DFT results

We ran SCAN on InTlCs₂I₄ (space group P2/m) (remark: doubtful: it includes the strain energy of another functional's geometry) and found that its CsTlI₂–CsInI₂ mixing energy (P-3m1 endmembers as reference) is 0.008 meV/atom.